## bare TiN(100) slab, reaction PhNMe2 → C8H10N* + H* (by C-H scission, with the H going to the surface's N; PhNMe2 = N,N-dimethylaniline), 1.16 nm² cell, gas at 10 Pa
transition-state theory on rev-vdW-DF2//r2SCAN+rVV10 results
remark: this method missed its lab check on sticking probabilities; with estimated vibrations
log10(k/s⁻¹) from the adsorbed state at 250 °C: 0.4

## methylated amorphous SiO2 (a model of SiOCH), with 2.8 Si-CH3 and 1.4 OH per nm², bis(cyclopentadienyl)cobalt adsorbed on a full inhibitor layer of acetic acid (bound by AcOH + OH* → C2H3O2* + H2O; 0.7 per nm²), 1.45 nm² cell
transition-state theory on HSE06-D3(BJ)//r2SCAN+rVV10 results
remark: not checked against measurements; one patch of a glass that a learned potential made; the slab may have a lower form; with estimated vibrations
Arrhenius activation energy of molecular desorption at 250 °C: 0.51 eV
log10 of the molecular desorption rate constant in s⁻¹ at 150 °C: 10.0
log10 of the molecular desorption rate constant in s⁻¹ at 250 °C: 11.2
log10 of the molecular desorption rate constant in s⁻¹ at 350 °C: 12.0

## charge-compensated Y-doped tetragonal ZrO2 (P42/nmc) with Y on 6.25% of cation sites and vacancies on 1.56% of O sites, clamped to the polar phase's (111) plane at -1% biaxial strain, in its own lowest orientation, one quasi-random Zr30Y2O63 cell
r2SCAN+rVV10 results
remark: this method missed its lab check
energy above the polar Pca2_1 film: -5.3 meV per formula unit

## the gas-phase ion-pair formation e⁻ + MoOI2 → MoI2⁺ + O⁻ + e⁻
PBE0-D3(BJ)//ωB97X-D3(BJ) results
remark: not checked against measurements
0 K thermochemical threshold energy: 13.11 eV

## B(ads) on Mo(110) predosed with F to 10.7 atoms per nm², 1.12 nm² cell
r2SCAN+rVV10//rev-vdW-DF2 results
remark: the same calculation in rev-vdW-DF2 missed its lab check on clean surfaces; the layer has a lower arrangement that the search missed
formation energy relative to BH3(g) and H2(g): -0.81 eV
weakening of adsorption relative to the clean surface (positive if weaker): 0.26 eV

## a regular O atom near the interface of amorphous Al2O3 on amorphous InGaZnO4, 2.0 Å into the amorphous Al2O3 from interface 2, total charge +1, reaction: O-H → H on another O, sought towards the channel's middle
r²SCAN results
remark: one path at one site in one model; only H's modes are counted; not checked against measurements
zero-point vibrational energy (ZPVE) correction to the forward barrier height, with H: -0.140 eV
ZPE correction to the forward barrier (D): -0.099 eV
zero-point contribution to the barrier of the back reaction with hydrogen: -0.141 eV
ΔZPE of the reverse barrier with deuterium: -0.100 eV
zero-point energy contribution to ΔE of reaction, with hydrogen: 0.001 eV
ΔE_ZPE (reaction, D): 0.001 eV

## CaAuAl (Pnma), r2SCAN structure, axes b < a < c
r2SCAN + SOC + Boltzmann transport with a constant mean free path results
remark: not checked against measurements
transverse orbital magnetoresistance Δρ/ρ at Bλ = 100 T nm (averaged over three axes): 2.2 %
transverse orbital magnetoresistance Δρ/ρ at Bλ = 1000 T nm (averaged over three axes): 52 %
orbital magnetoresistance with field parallel to current (average of three axes, B times mean free path = 100 T nm): 0.65 %
orbital magnetoresistance with field parallel to current (average of three axes, B times mean free path = 1000 T nm): 15 %

## InGaZnO4 (indium gallium zinc oxide) (P2/m), Se(O) defect, with its cations ordered, on the O site with 1 Ga + 3 In neighbours at a mean 2.15 Å, net spin 1 μB at charge +3 and 0 μB at charge +2, in a metastable form at charge +2
HSE results
remark: it has rearranged away from the named sites; one charge is never the lowest (negative U); an unsure charge correction
E(2+/3+) - E_VBM: 0.59 eV
E_CBM - E(2+/3+): 2.43 eV

## the gas-phase dissociative electron attachment e⁻ + NiF(dmap) → Ni(dmap) + F⁻, dmap: 1-dimethylamino-2-propoxo
PBE0-D3(BJ)//ωB97X-D3(BJ) results
remark: not checked against measurements
0 K thermochemical threshold energy: 2.05 eV

## reaction CoCp2* → Co(cyclo[CCHCHCHCH])(Cp)* + H* on Co(0001)
harmonic transition-state theory on rev-vdW-DF2 results
remark: this method missed its lab check on barriers; it probably has a faster way to split
base-10 logarithm of the forward reaction rate constant in s⁻¹ at 200 °C: 11.1
base-10 logarithm of the forward reaction rate constant in s⁻¹ at 300 °C: 11.3
base-10 logarithm of the forward reaction rate constant in s⁻¹ at 400 °C: 11.5
log10 of the reverse rate coefficient in s⁻¹ per surface site at 300 °C, for unit coverages of the reacting species: -3.5
base-10 logarithm of the reactive sticking coefficient at 300 °C: 0.0

## chlorine transfer from adsorbed SiCl3N(C(CH3)(NCH3))(CH3) to the Ru/Si-terminated CsCl-type RuSi(110) surface leaving adsorbed SiCl2N(C(CH3)(NCH3))(CH3)
harmonic transition-state theory on optB88-vdW//rev-vdW-DF2 results
remark: the same calculation in rev-vdW-DF2 missed its lab check on barriers
log10 of the reverse rate coefficient in s⁻¹ per surface site at 300 °C, for unit coverages of the reacting species: -6.0
base-10 logarithm of the reactive sticking coefficient at 300 °C: -7.1

## ZrNi4P2 (P42/mnm), r2SCAN structure
r²SCAN results
areal ballistic conductance for transport normal to the (001) plane: 0.680 ×10¹⁵ S/m²
areal ballistic conductance for transport normal to the (100) plane: 0.590 ×10¹⁵ S/m²
areal ballistic conductance for transport normal to the (110) plane: 0.605 ×10¹⁵ S/m²
areal ballistic conductance for transport normal to the (101) plane: 0.658 ×10¹⁵ S/m²
areal ballistic conductance for transport normal to the (111) plane: 0.642 ×10¹⁵ S/m²

## BN (boron nitride) (No. 216), Cu dopant on a B site, q = -2
r²SCAN results
remark: such values missed their lab check
initial-state N 1s core-level shift (CLS) in binding energy vs. pristine bulk, mean over 4 atoms 1.8 Å from the defect centre: -2.87 eV

## beta-Ga2O3, C(Ga) defect, tetrahedral Ga site, charge +1, C relaxed off the site, no free-carrier scattering, 1e20 defects/cm³
HSE06 (partly with r2SCAN force constants) + T-matrix and Boltzmann transport results
remark: the same calculation in r2SCAN missed its lab check on dopants that give free carriers; the defect's scattering is probably a little low; the longest shear waves are probably too slow
average inverse phonon lifetime due to defects at 1 THz: 1.0 ns⁻¹

## an O vacancy with added S near the interface of amorphous HfO2 on amorphous In3GaZn2O8, 0.5 Å into the amorphous In3GaZn2O8 from interface 1
HSE results
remark: one site in one model
total spin moment in charge state 0: 0.00 μ_B
nearest-neighbor distance of the S atom, to Zn, charge state 0: 2.197 Å
IAO-based partial atomic charge on S at total charge 0: -0.60 e

## Mo5Si3 (I4/mcm), interstitial Mo, in an open site, not as a dumbbell, lowest such form found
r2SCAN + dilute-defect thermodynamics with r2SCAN vibrations results
remark: not checked against measurements
log10 of the equilibrium defect concentration per lattice site at 400 °C in the stoichiometric crystal: -42.4
log₁₀ of the thermal-equilibrium defect concentration per lattice site at 400 °C for an 0.2 at.% Mo excess: -40.1
log₁₀ of the thermal-equilibrium defect concentration per lattice site at 400 °C for an 0.2 at.% Si excess: -45.1

## clean Si(001)-2×1, reaction PH3(g) → PH2* + H* (dissociative adsorption; PH2 goes to the Si atom and H to the Ge atom) at the two atoms of one dimer (bare Si and bare Ge), 2.36 nm² cell
transition-state theory on r2SCAN+rVV10 results
remark: this method missed its lab check on barriers
log10 k_ads→TS (k in s⁻¹) at 1000 °C: 9.5

## reaction CH2CHCH* + O* → CH2CHC* + OH* on the Ir(111) surface
harmonic transition-state theory on RPBE//rev-vdW-DF2 results
log10 of the forward rate constant in site⁻¹ s⁻¹ at 200 °C and unit coverages: 0.3
log10 of the forward rate constant in site⁻¹ s⁻¹ at 300 °C and unit coverages: 2.6
log10 of the forward rate constant in site⁻¹ s⁻¹ at 400 °C and unit coverages: 4.2
log10 of the reverse rate coefficient in s⁻¹ per surface site at 300 °C, for unit coverages of the reacting species: 2.8

## nitrogen substituting for oxygen in amorphous gallium zinc oxide with Ga:Zn = 5:1, at an O site originally bonded to Ga at 1.83 Å, Ga at 1.84 Å, Ga at 1.92 Å
HISS results
remark: a learned potential made the glass; not checked against measurements, and a related check on crystals missed; one site in one model
ΔE_rxn of O vacancy filling (½N2 reference, charge 0 → -1, E_F = E_C, negative when favored): -1.25 eV
ΔE_rxn of O vacancy filling (½N2 reference, charge +2 → -1, E_F = E_C, negative when favored): -4.72 eV

## tetragonal (P42/nmc) Hf0.5Zr0.5O2 co-doped with 6.25 at.% Y and 6.25 at.% Ta (cation basis), stress-free, one quasi-random Hf14Zr14Y2Ta2O64 cell
r2SCAN+rVV10 results
effective coordination number (ECN) of Y: 7.7
average bond length l_av of Y: 2.307 Å
effective coordination number (ECN) of Hf: 6.5
average bond length l_av of Hf: 2.133 Å
effective coordination number (ECN) of Zr: 6.7
average bond length l_av of Zr: 2.154 Å

## LiTaO3 (lithium tantalum oxide) (R3c), LiNbO3-type structure, in compression along [0001], other stresses relaxed
r²SCAN results
smallest eigenvalue ρv² of the acoustic tensor under 12% compressive strain: 59.7 GPa

## otherwise H-passivated Si(001)-(2×1) surface, band of the Ge-H stretch of GeH bonded to Ge and two Si (one mode per cell) at the reacting site after the step NH3(g) → NH2* + H* (at the two atoms of one dimer (bare Ge and bare Ge)), 2.4 nm² cell
rev-vdW-DF2 results
remark: not checked against measurements; the product may have lower forms
infrared band strength per cell for out-of-plane polarisation: 22 km/mol

## antipolar Pbca polymorph of Hf0.5Zr0.5O2 co-substituted with gallium (3.12% of metal sites) and scandium (3.12% of metal sites) and compensated by oxygen vacancies (1.56% of oxygen sites), stress-free, one quasi-random Hf15Zr15GaScO63 cell
r2SCAN+rVV10 results
effective coordination number (ECN) of Ga: 5.0
average bond length l_av of Ga: 1.966 Å
effective coordination number (ECN) of Hf: 6.8
average bond length l_av of Hf: 2.133 Å
effective coordination number (ECN) of Zr: 6.7
average bond length l_av of Zr: 2.141 Å

## ML SnTe (structure type: SnS), at +1% biaxial strain, uniform polarization reversal at fixed lattice, s is the path length over all atoms
r2SCAN+rVV10 results
remark: not checked against measurements
energy at a distance of 0.06 Å along the path minus the initial energy: 2.5 meV per 4-atom cell
energy at a distance of 0.15 Å along the path minus the initial energy: 9.7 meV per 4-atom cell
energy at a distance of 0.22 Å along the path minus the initial energy: 14.6 meV per 4-atom cell
energy at a distance of 0.31 Å along the path minus the initial energy: 16.5 meV per 4-atom cell
energy at a distance of 0.37 Å along the path minus the initial energy: 16.5 meV per 4-atom cell

## gaseous FeCpCl(CO)2
PBE0-D3(BJ) results
shortest Fe-C distance, centre to ligand: 1.768 Å
upper end of the range of central Fe to ligand C distances: 2.111 Å
distance from the central Fe to the ligand Cl atom: 2.261 Å
IAO atomic charge at the Fe centre: 0.74 e
q_Bader(Fe), central atom: 0.91 e

## indium-doped wurtzite AlN (4.17% of cation sites), stress-free, one quasi-random Al46In2N48 cell
HSE results
remark: the same calculation in r2SCAN+rVV10 missed its lab check
square of the thickness-mode electromechanical coupling factor k_t: 6.7 %

## clean AlN(000-1)-2×2 with Al adatoms, reaction SiH4(g) → SiH3* + H* (dissociative adsorption; SiH3 goes to the Al adatom and H to the N rest atom) at an adatom and the nearest rest atom (bare Al and bare N), 1.00 nm² cell
r2SCAN+rVV10 results
interatomic distance of the newly created Si-Al bond in the reaction product: 2.44 Å
interatomic distance of the newly created H-N bond in the reaction product: 1.02 Å

## gaseous AlMe2(OEt), name: ethoxodimethylaluminium
CCSD(T)//ωB97X-D3(BJ) results
remark: not checked against measurements; the ion is at best metastable
adiabatic electron affinity: -0.04 eV
vertical detachment energy of the anion: 0.74 eV

## gas-phase reaction Al(iPr-fmd)3 → Al(iPr-fmd)2 + iPr-fmd, iPr-fmd: N,N'-diisopropylformamidinato
a collision-limit estimate on r2SCAN-D4//PBE0-D3(BJ) results
remark: not checked against measurements
maximum possible log10 k∞ at 200 °C, k∞ in s⁻¹: -25.5
maximum possible log10 k∞ at 300 °C, k∞ in s⁻¹: -17.0
maximum possible log10 k∞ at 400 °C, k∞ in s⁻¹: -11.1

## Cu (Fm-3m), N_i–P_Cu defect pair, 108-site supercell, 1.67 Å apart, sharing no host neighbours, N beside 4 Cu
RPBE on rescaled r2SCAN geometries results
remark: not checked against measurements
binding energy of the complex (positive if association is favoured): 0.513 eV

## ferroelectric LiNbO3 (R3c), Ni(Li) defect
HSE results
closest nickel–oxygen distance, charge state +3: 1.85 Å
displacement of Ni from the lattice site in charge state +3: 0.31 Å
closest nickel–oxygen distance, charge state +2: 1.88 Å
displacement of Ni from the lattice site in charge state +2: 0.26 Å
closest nickel–oxygen distance, charge state +1: 2.07 Å
displacement of Ni from the lattice site in charge state +1: 0.17 Å

## OH-terminated 4H-SiC(0001) (one OH per surface Si atom), band of the umbrella of CH3 bonded to Si (3 modes per cell) at the reacting site after the step O-H* + SiMe3(NMe2) → O-SiMe3* + HNMe2, 1.0 nm² cell
GGA-PBEsol results
remark: not checked against measurements; an idealized termination; the product may have lower forms
infrared band strength per cell for out-of-plane polarisation: 36 km/mol